gaseous HfF4(C2H4), name: (ethylene)tetrafluorohafnium
functional: binary-encounter-Bethe (BEB) theory on G0W0 levels//ωB97X-D3(BJ)
remark: not checked against measurements
σ_max (total electron-impact ionization): 13.2 Å²
incident electron energy at maximum ionization cross section: 100 eV

gaseous PtCl2(cod), name: dichloro(1,5-cyclooctadiene)platinum
functional: binary-encounter-Bethe (BEB) theory on G0W0 levels//ωB97X-D3(BJ)
remark: not checked against measurements
σ_max (total electron-impact ionization): 34.8 Å²
incident electron energy at maximum ionization cross section: 71 eV

gaseous IrI4, name: iridium tetraiodide
functional: binary-encounter-Bethe (BEB) theory on G0W0 levels//ωB97X-D3(BJ)
remark: not checked against measurements
σ_max (total electron-impact ionization): 29.1 Å²
incident electron energy at maximum ionization cross section: 55 eV

gaseous MnI2, name: manganese diiodide
functional: binary-encounter-Bethe (BEB) theory on G0W0 levels//ωB97X-D3(BJ)
remark: not checked against measurements
σ_max (total electron-impact ionization): 14.4 Å²
incident electron energy at maximum ionization cross section: 56 eV

gaseous ReO3F, name: fluorotrioxorhenium
functional: binary-encounter-Bethe (BEB) theory on G0W0 levels//ωB97X-D3(BJ)
remark: not checked against measurements
σ_max (total electron-impact ionization): 9.54 Å²
incident electron energy at maximum ionization cross section: 102 eV

gaseous AsH2Ph, name: phenylarsine
functional: binary-encounter-Bethe (BEB) theory on Hartree-Fock orbitals with an ωB97M-V threshold
remark: this method missed its lab check
σ_max (total electron-impact ionization): 17.1 Å²

gaseous CHF2I, name: difluoroiodomethane
functional: binary-encounter-Bethe (BEB) theory on G0W0 levels//ωB97X-D3(BJ)
remark: this method missed its lab check
σ_max (total electron-impact ionization): 9.19 Å²

gaseous Ti(NH2)(NMe2)2, name: amidobis(dimethylamido)titanium
functional: binary-encounter-Bethe (BEB) theory on G0W0 levels//ωB97X-D3(BJ)
remark: not checked against measurements
σ_max (total electron-impact ionization): 25.1 Å²
incident electron energy at maximum ionization cross section: 74 eV

gaseous ZrCl4(C2H4), name: tetrachloro(ethylene)zirconium
functional: binary-encounter-Bethe (BEB) theory on G0W0 levels//ωB97X-D3(BJ)
remark: not checked against measurements
σ_max (total electron-impact ionization): 23.1 Å²
incident electron energy at maximum ionization cross section: 70 eV

gaseous Ga(NEt2)3, name: tris(diethylamido)gallium
functional: binary-encounter-Bethe (BEB) theory on G0W0 levels//ωB97X-D3(BJ)
remark: this method missed its lab check
σ_max (total electron-impact ionization): 46.9 Å²

gaseous Rh(dmae)2, name: bis(2-dimethylaminoethoxo)rhodium
functional: binary-encounter-Bethe (BEB) theory on G0W0 levels//ωB97X-D3(BJ)
remark: not checked against measurements
σ_max (total electron-impact ionization): 41.1 Å²
incident electron energy at maximum ionization cross section: 75 eV

gaseous Te(NHMe)(NEtMe), name: (ethylmethylamido)(methylamido)tellurium
functional: binary-encounter-Bethe (BEB) theory on G0W0 levels//ωB97X-D3(BJ)
remark: this method missed its lab check
σ_max (total electron-impact ionization): 22.9 Å²

gaseous NbCl5(NCMe), name: (acetonitrile)pentachloroniobium
functional: binary-encounter-Bethe (BEB) theory on Hartree-Fock orbitals with an ωB97M-V threshold
remark: not checked against measurements
σ_max (total electron-impact ionization): 24.8 Å²
incident electron energy at maximum ionization cross section: 74 eV

gaseous CF3CH2I, name: 1,1,1-trifluoro-2-iodoethane
functional: binary-encounter-Bethe (BEB) theory on Hartree-Fock orbitals with an ωB97M-V threshold
remark: this method missed its lab check
σ_max (total electron-impact ionization): 11.1 Å²

gaseous AlH(NMe2)2, name: bis(dimethylamido)hydridoaluminium
functional: binary-encounter-Bethe (BEB) theory on G0W0 levels//ωB97X-D3(BJ)
remark: this method missed its lab check
σ_max (total electron-impact ionization): 20.7 Å²

gaseous SnCl2(PMe3), name: dichloro(trimethylphosphine)tin
functional: binary-encounter-Bethe (BEB) theory on G0W0 levels//ωB97X-D3(BJ)
remark: this method missed its lab check
σ_max (total electron-impact ionization): 25.2 Å²

gaseous SiH3(SiMe3), name: (trimethylsilyl)silane
functional: binary-encounter-Bethe (BEB) theory on G0W0 levels//ωB97X-D3(BJ)
remark: this method missed its lab check
σ_max (total electron-impact ionization): 18.0 Å²

gaseous CoEt(CO)4, name: tetracarbonyl(ethyl)cobalt
functional: binary-encounter-Bethe (BEB) theory on Hartree-Fock orbitals with an ωB97M-V threshold
remark: not checked against measurements; its ionization threshold is unsure
σ_max (total electron-impact ionization): 18.0 Å²
incident electron energy at maximum ionization cross section: 99 eV

gaseous SiCl2(OMe2), name: dichloro(dimethyl ether)silicon
functional: binary-encounter-Bethe (BEB) theory on Hartree-Fock orbitals with an ωB97M-V threshold
remark: this method missed its lab check
σ_max (total electron-impact ionization): 16.4 Å²

gaseous Y(MeCp)2, name: bis(methylcyclopentadienyl)yttrium
functional: binary-encounter-Bethe (BEB) theory on G0W0 levels//ωB97X-D3(BJ)
remark: not checked against measurements
σ_max (total electron-impact ionization): 36.4 Å²
incident electron energy at maximum ionization cross section: 67 eV

gaseous AlH(tBu), name: (tert-butyl)hydridoaluminium
functional: binary-encounter-Bethe (BEB) theory on Hartree-Fock orbitals with an ωB97M-V threshold
remark: this method missed its lab check
σ_max (total electron-impact ionization): 14.8 Å²

gaseous nacnac, name: the neutral radical of the N,N'-dimethyl-2,4-pentanediiminato ligand
functional: binary-encounter-Bethe (BEB) theory on G0W0 levels//ωB97X-D3(BJ)
remark: this method missed its lab check
σ_max (total electron-impact ionization): 23.5 Å²

gaseous Co(iPr-amd), name: (N,N'-diisopropylacetamidinato)cobalt
functional: binary-encounter-Bethe (BEB) theory on G0W0 levels//ωB97X-D3(BJ)
remark: not checked against measurements
σ_max (total electron-impact ionization): 33.4 Å²
incident electron energy at maximum ionization cross section: 77 eV

gaseous CuCp, name: (cyclopentadienyl)copper
functional: binary-encounter-Bethe (BEB) theory on G0W0 levels//ωB97X-D3(BJ)
remark: not checked against measurements
σ_max (total electron-impact ionization): 16.0 Å²
incident electron energy at maximum ionization cross section: 84 eV